trigonal CuScP₂Se₆ in P-31c, No. 163 was studied in rev-vdW-DF2 (remark: doubtful: the result may have an error that comes from the set-up or the analysis), where its CBM effective mass equals 1.56 mₑ. Within r²SCAN+rVV10, monoclinic C₆H₁₀S₂ in P2₁/c, No. 14 (-0.75% biaxial strain parallel to (001)) (remark: doubtful) is found to have a CBM effective mass of 0.79 mₑ.